| Compound | Space group | Case | Theory | Remark | Result |
|---|---|---|---|---|---|
| TiSi2 | Cmcm | free-standing 0.55 nm diameter [001] nanowire, 6 atoms per repeat, as Ti2Si4, 300 K, current along the wire | DFT (r2SCAN) | not checked against measurements; magnetic here, unlike the bulk, perhaps spuriously | ballistic conductance for a Fermi level shift of -0.2 eV 2.67 G₀; ballistic conductance for a Fermi level shift of -0.1 eV 2.50 G₀; ballistic conductance for a Fermi level shift of +0.1 eV 1.73 G₀; ballistic conductance for a Fermi level shift of +0.2 eV 1.50 G₀ |
| molybdenum phosphide | No. 187 | free-standing [2-1-10] nanowire (d = 0.95 nm), 16 atoms/cell, cell formula Mo8P8, 300 K, I ∥ wire axis | PBEsol on rescaled r2SCAN geometries | not checked against measurements | ballistic conductance for a Fermi level shift of -0.2 eV 6.36 G₀; ballistic conductance for a Fermi level shift of -0.1 eV 5.12 G₀; ballistic conductance for a Fermi level shift of +0.1 eV 5.75 G₀; ballistic conductance for a Fermi level shift of +0.2 eV 5.39 G₀ |
| tantalum | No. 229 | free-standing [111] nanowire (d = 0.49 nm), 3 atoms per unit cell, T = 300 K, transport along the wire axis | DFT (r2SCAN) | not checked against measurements; magnetic here, unlike the bulk, perhaps spuriously; functionals differ widely on its moments; another spin state competes | ballistic conductance for a Fermi level shift of -0.2 eV 3.76 G₀; ballistic conductance for a Fermi level shift of -0.1 eV 3.49 G₀; ballistic conductance for a Fermi level shift of +0.1 eV 3.45 G₀; ballistic conductance for a Fermi level shift of +0.2 eV 3.15 G₀ |
| RhAl | Pm-3m | free-standing 1.55 nm diameter [111] nanowire, 74 atoms per repeat, as Al37Rh37, 300 K, current along the wire | RPBE on rescaled r2SCAN geometries | not checked against measurements; a slightly lower magnetic state may exist; the k-mesh may miscount a channel | ballistic conductance Gb 8.75 G₀; G_ballistic/A 0.348 ×10¹⁵ S/m²; ballistic conductance per unit area relative to bulk 0.816; σ/σ_bulk (same constant τ) 0.268 |
| IrAl | No. 221 | free-standing [100] nanowire (d = 1.17 nm), 24 atoms/cell, cell formula Al12Ir12, 300 K, I ∥ wire axis | PBEsol on rescaled r2SCAN geometries | not checked against measurements | ballistic conductance for a Fermi level shift of -0.2 eV 12.7 G₀; ballistic conductance for a Fermi level shift of -0.1 eV 11.8 G₀; ballistic conductance for a Fermi level shift of +0.1 eV 12.0 G₀; ballistic conductance for a Fermi level shift of +0.2 eV 12.0 G₀ |
| trimolybdenum silicide | No. 223 | free-standing [100] nanowire (d = 0.48 nm), 6 atoms/cell, cell formula Mo4Si2, 300 K, I ∥ wire axis | RPBE on rescaled r2SCAN geometries | not checked against measurements | ballistic conductance for a Fermi level shift of -0.2 eV 3.51 G₀; ballistic conductance for a Fermi level shift of -0.1 eV 0.595 G₀; ballistic conductance for a Fermi level shift of +0.1 eV 0.587 G₀; ballistic conductance for a Fermi level shift of +0.2 eV 2.36 G₀ |
| PtAl | No. 198 | free-standing [111] nanowire (d = 1.46 nm), 98 atoms/cell, cell formula Al49Pt49, 300 K, I ∥ wire axis | RPBE on rescaled r2SCAN geometries | not checked against measurements; the k-mesh may miscount a channel | ballistic conductance Gb 6.82 G₀; G_ballistic/A 0.306 ×10¹⁵ S/m²; ballistic conductance per unit area relative to bulk 1.31; σ/σ_bulk (same constant τ) 0.729 |
| niobium | No. 229 | free-standing [111] nanowire (d = 1.24 nm), 19 atoms per unit cell, T = 300 K, transport along the wire axis | RPBE on rescaled r2SCAN geometries | not checked against measurements; functionals differ widely on its moments | ballistic conductance Gb 14.1 G₀; G_ballistic/A 0.894 ×10¹⁵ S/m²; ballistic conductance per unit area relative to bulk 0.487; σ/σ_bulk (same constant τ) 0.307 |